compound	functional	remark	log10 of the forward rate constant in s⁻¹ (200 °C, per site at unit coverages)	log10 of the forward rate constant in s⁻¹ (300 °C, per site at unit coverages)	log10 of the forward rate constant in s⁻¹ (400 °C, per site at unit coverages)	log10 of the backward rate constant in s⁻¹ (300 °C, per site at unit coverages)
reaction Mo(C6H6)(CO)3* + O* → Mo(cyclo[CCHCHCHCHCH])(CO)3* + OH* on Mo(110)	harmonic transition-state theory on r2SCAN+rVV10//rev-vdW-DF2	the same calculation in rev-vdW-DF2 missed its lab check on barriers	-10.7	-6.3	-3.2	-0.5